compound; space group; system; functional; remark; result
2×1 reconstruction of the clean Si(001) surface; -; "reaction SiH3CH3(g) → SiH2CH3* + H* (dissociative adsorption; SiH2CH3 goes to the Si atom and H to the Ga atom) at the two atoms of one dimer (bare Si and bare Ga), 2.36 nm² surface cell"; r2SCAN+rVV10; -; "length of the new Si-Si bond in the product 2.35 Å; length of the new H-Ga bond in the product 1.55 Å"
gas-phase dissociation TaCl3(OtBu)⁺ → TaCl3⁺ + OtBu; -; -; ωB97M-V//ωB97X-D3(BJ); not checked against measurements; dissociation energy at 0 K 6.05 eV
reaction H2O* + O* → 2 OH* on Mo/Si-terminated tetragonal MoSi2(110); -; -; harmonic transition-state theory on rev-vdW-DF2; "this method missed its lab check on barriers; a lower minimum lies just before the saddle"; "log10 of the forward rate constant in s⁻¹ (200 °C, per site at unit coverages) 9.8; log10 of the forward rate constant in s⁻¹ (300 °C, per site at unit coverages) 10.1; log10 of the forward rate constant in s⁻¹ (400 °C, per site at unit coverages) 10.3"
gas-phase reaction NH2Br → NH2 + Br; -; -; CCSD(T)//PBE0-D3(BJ); not checked against measurements; bond dissociation enthalpy at 298 K 208.7 kJ/mol
non-crystalline Ga-Zn oxide of metal composition Ga:Zn = 1:5; -; "H atom (neighbours Zn at 1.62 Å (which has 3 O), Zn at 1.75 Å (3 O), Zn at 2.23 Å (4 O); nearest O at 2.64 and 2.73 Å) at interstitial H (charge -1; as H on metal; nearest metals Zn at 1.6 Å, Zn at 1.7 Å, Zn at 2.2 Å, Zn at 2.8 Å and Zn at 3.2 Å)"; LAK on r2SCAN geometries; "such values missed their lab check, which had only other elements; a learned potential made the glass; usually not the lowest form at this charge; includes a lasting rearrangement of the glass"; "quadrupole coupling C_Q of ²H 0.074 MHz; field-gradient asymmetry η 0.32"
reaction RuF₂(OH)(g) → RuF(OH)(g) + F(g); -; -; r2SCAN-D4//ωB97X-D3(BJ); not checked against measurements; bond dissociation energy at 0 K 3.84 eV
CsCl-type LuCd; Pm-3m; r2SCAN structure; r2SCAN + Boltzmann transport with a constant relaxation time; "this method missed its lab check on Hall coefficients for a constant mean free path; the mean Hall coefficient's sign depends on the scattering that is assumed"; ordinary weak-field Hall coefficient at 295 K (negative if electron-like) 0.836 ×10⁻¹⁰ m³/C
gas-phase dissociative electron attachment e⁻ + Ti(SiMe3)Cl3 → Ti(SiMe3)Cl2 + Cl⁻; -; -; B2GP-PLYP-D3(BJ)//ωB97X-D3(BJ); not checked against measurements; thermochemical threshold energy at 0 K 1.14 eV
a-Al₂O₃ with OH coverage of 7.2 nm⁻²; -; "C atom (in CHF2; bonded to H and 2 F, and to O of the surface) of reacted CF2 (turned into CH2F2O (with H2O from the slab, with no bond to the surface)), areal coverage of 0.90 per square nanometer"; HSE06 ΔSCF on r2SCAN+rVV10 geometries; "its lab check passed, but had no case like this; one small patch, and a learned potential made the glass; the surface is metastable, as it has a lower form; other products may be lower"; core-level C 1s binding energy (from the vacuum level of the adsorbate-free surface, calibrated to one measured line) 297.65 eV
hexagonal Al₅W; P6₃22; off-stoichiometric, +0.2 at.% W; PBEsol + transition-state theory with r2SCAN vibrations; "the same calculation in r2SCAN missed its lab check on diffusion in compounds; a lower path may exist"; "Arrhenius activation energy at 300 °C of the net-transport (not tracer) diffusivity of W (along c) 3.16 eV; log10 of the net-transport (not tracer) diffusivity of W in cm²/s at 100 °C (along c) -46.2; log10 of the net-transport (not tracer) diffusivity of W in cm²/s at 300 °C (along c) -31.3; log10 of the net-transport (not tracer) diffusivity of W in cm²/s at 400 °C (along c) -27.2"
sulfur at the Σ17 (410)[001] symmetric tilt boundary in face-centered cubic copper; -; one segregated atom for every 0.79 nm² of boundary; DFT-r2SCAN; not checked against measurements; free-surface segregation energy from a substitutional site in bulk Cu (negative if bound) (solute left where the cleavage finds it) -2.71 eV
bixbyite In₂O₃; Ia-3; Cr-for-In substitution (CrIn), 6-fold O-coordinated In site, mean distance 2.19 Å, total magnetic moment 1 μB for q = +2 and 2 μB for q = +1; DFT-r2SCAN; "from an extrapolated curve; such values missed their lab check"; "relaxation energy (charge +2, from the geometry of charge +1) 0.83 eV; Huang Rhys factor (charge +2, from the geometry of charge +1) 21"
cubic La₄As₃; I-43d; relaxed using the r2SCAN functional; DFT-r2SCAN; without dispersion, so weakly bound layers or chains may lie too far apart; mean Fermi velocity 2.25 ×10⁵ m/s
wurtzite GaN; P6₃mc; Mg–vacancy complex (MgGa–VN), charge +2, atom: Mg with 3 N at 1.96 to 1.97 Å, part of the defect; PBEsol ΔSCF on r2SCAN geometries; "such values missed their lab check, which had only other elements; the frozen core may make Mg's shifts 10 to 20% too large"; core-level Mg 2p binding-energy shift (relative to Mg on Ga's site at charge -1) 1.97 eV
N_O defect in a-In-Ga-Zn-O with a cation ratio of In:Ga:Zn = 1:1:4; -; O site, original bond lengths 1.82 Å (Ga), 1.89 Å (Zn), 1.92 Å (Zn), Fermi energy at the CBM, relative to ½N₂ and ½O₂; DD-PBE0; "a learned potential made the glass; not checked against measurements, and a related check on crystals missed; a single hole may be bound too weakly; one site in one model"; formation energy (charge 0) 4.41 eV
low-density amorphous InGaZnO₄ (4.75 g/cm³); -; "In atom (bonded to 6 O; to 5 O without the defect; 2.83 Å from the defect) at interstitial H (charge -1; as a hydroxyl; nearest metals In at 2.7 Å, In at 2.8 Å, In at 2.8 Å, Ga at 2.8 Å and Ga at 2.9 Å)"; LAK on r2SCAN geometries; "such values missed their lab check, which had only other elements; a learned potential made the glass; it may ionize in a larger cell; metals trap two of the electrons, and in HSE06 such forms are almost never as stable as charge +1; includes a lasting rearrangement of the glass"; quadrupole coupling C_Q of ¹¹⁵In 271 MHz
rock-salt MgO with 4 Be for Mg in 16 formula units; -; one quasi-random cell, (001) film at 0% biaxial strain, space group P1, pseudocubic axes a ≤ b; DFT (LDA); not checked against measurements; "lattice constant a 4.114 Å; lattice constant b 4.115 Å; lattice constant c 4.143 Å; volume per formula unit 17.52 Å³; largest deviation of a cell angle from 90° 1.4 degrees"
Zr on W's site in free-standing monolayer 2H-WSe2; -; -; rev-vdW-DF2; not checked against measurements; formation energy when neutral (from hcp Zr and bcc W) -0.92 eV
Ag on free-standing pristine graphene under +6% biaxial strain (tensile); -; -; RPBE on r2SCAN+rVV10 geometries; the same calculation in r2SCAN+rVV10 missed its lab check; "binding energy (at its deepest site, against the free atom, positive if bound) -0.24 eV; energy relative to the free atom (at the transition state for passing through) 9.33 eV"
gas-phase reaction Zr(OH)(OMe)3 → Zr(OH)(OMe)2 + OMe; -; -; a collision-limit estimate on CCSD(T)//PBE0-D3(BJ); not checked against measurements; "log10 of an upper bound on the high-pressure rate constant in s⁻¹ (200 °C) -33.2; log10 of an upper bound on the high-pressure rate constant in s⁻¹ (300 °C) -24.0; log10 of an upper bound on the high-pressure rate constant in s⁻¹ (400 °C) -17.5"
Mg at the Σ11 (113)[1-10] symmetric tilt grain boundary in fcc Rh; -; one solute atom per 0.84 nm²; DFT-r2SCAN; not checked against measurements; free-surface segregation energy from a substitutional site in bulk Rh (negative if bound) (solute left where the cleavage finds it) -0.83 eV
Mo(N(CH3)2)3N adsorbed on Mo/N-terminated β-Mo2N(001); -; -; rev-vdW-DF2; -; "net Bader charge on the adsorbate -0.88 e; work function change on adsorption (one adsorbate per 1.62 nm²) -0.46 eV; highest harmonic wavenumber of the adsorbate 3051 cm-1"
molybdenum adatom on Mo(321) with preadsorbed silicon at an areal density of 16.2 Si atoms/nm²; -; surface cell area 1.11 nm²; r2SCAN+rVV10//rev-vdW-DF2; "the same calculation in rev-vdW-DF2 missed its lab check on clean surfaces; the surface itself rearranges; the layer rearranges into a higher form than its reference, and a lower one may exist"; "formation energy (against Mo(s)) 0.10 eV; change in adsorption energy from the clean surface (positive if weaker) -0.49 eV"
O-precovered Ru(0001) (0.25 ML, hcp sites, 2×2); -; O atom (bonded to S, and to Ru of the surface) of intact adsorbed MeSO3H, areal coverage of 0.99 per square nanometer; RPBE ΔSCF on r2SCAN+rVV10 geometries; "its lab check passed, but had no case like this; at best metastable, as a reacted form is lower"; core-level O 1s binding energy (from the Fermi level, calibrated to one measured line) 531.97 eV
Q³ α-cristobalite SiO₂(101) surface (4.9 SiOH nm⁻²); -; "band of the O-H stretch of OH bonded to Si (the lower in wavenumber of 2 such; one mode per cell) at the reacting site before the step O-SiH2I* + H2O → O-SiH2(OH)* + HI (earlier: SiH2I2 binds at O-H and loses I as HI), cell area 1.6 nm²"; DFT-PBEsol; "not checked against measurements; rough, from few k-points"; infrared intensity (per cell, summed over both in-plane directions) 670 km/mol
trimethyl(pyrrolidino)silane adsorbed on bare monoclinic WO3(001); -; coverage 0.92 per nm², intact; r2SCAN+rVV10; "the gap nearly closes, so it's sensitive to the cell and method; at best metastable, as a reacted form is lower in r2SCAN+rVV10"; nonlocal dispersion term of the adsorption energy -0.54 eV
diamond cubic Si; Fd-3m; F–O complex (Fᵢ–Oᵢ), charge +1, atom: O with 2 Si at 1.61 to 1.66 Å, part of the defect; HSE06 ΔSCF on r2SCAN geometries; "such values missed their lab check; one k-point can split like atoms by about 0.3 eV"; core-level O 1s binding-energy shift (relative to interstitial O at charge 0) 0.89 eV
MoF₃/Mo₃Si(110) (Si-terminated); -; -; RPBE//rev-vdW-DF2; the same calculation in rev-vdW-DF2 missed its lab check; "adsorption energy (negative if bound) -2.59 eV; formation energy (against Mo(s), HF(g) and H2(g)) -1.64 eV"
organosilicate glass (SiCOH) with CH2 as a quarter of its bridges (modelled as Si32C16O48H32); -; one He atom, at one cell's bottleneck, in a ring of 7 Si and 7 O atoms, centred 2.46 Å from the nearest atom of the undisturbed glass, closest contact He to O 2.52 Å, at the transition state; r2SCAN+rVV10; the glass is a bond-switching model; "harmonic wavenumber of the guest with the glass held still (highest mode) 300 cm-1; harmonic wavenumber of the guest with the glass held still (2nd highest mode) 240 cm-1"
Hf₀.₅Zr₀.₅O₂:Ti (6.25 cat%) in the monoclinic P21/c phase; -; epitaxially strained to the (001) plane of the polar phase at 0% biaxial strain, in its own lowest-energy orientation, single Hf₁₅Zr₁₅Ti₂O₆₄ SQS; DFT-PBEsol; not checked against measurements; "mean static permittivity (at fixed strain) 20.7; static permittivity normal to the film (at fixed strain, with its long axis along the film's normal and its twofold axis in the film's plane) 16.9; mean optical permittivity 5.29; lowest principal static permittivity (at fixed strain) 16.4; middle principal static permittivity (at fixed strain) 22.3; highest principal static permittivity (at fixed strain) 23.3"
zinc blende SiC; -; interstitial H atom (Hᵢ), q = -1, defect density 1×10²⁰ cm⁻³, without phonon-carrier scattering; r2SCAN + T-matrix and Boltzmann transport; "this method missed its lab check on dopants that give free carriers; the defect's scattering is probably a little low; may not be converged in the phonon mesh"; "reduction of the lattice thermal conductivity at 300 K 35 %; added thermal resistivity at 300 K 1.1 m K/kW"
H-elimination step SiHN(C(CH₃)(NCH₃))(CH₃)(ad) → SiN(C(CH₃)(NCH₃))(CH₃)(ad) + H(ad) on Co(0001); -; -; harmonic transition-state theory on r2SCAN+rVV10//rev-vdW-DF2; the same calculation in rev-vdW-DF2 missed its lab check on barriers; "log10 of the forward rate constant in s⁻¹ (200 °C) 8.3; log10 of the forward rate constant in s⁻¹ (300 °C) 9.1; log10 of the forward rate constant in s⁻¹ (400 °C) 9.7; log10 of the backward rate constant in s⁻¹ (300 °C, per site at unit coverages) 5.1"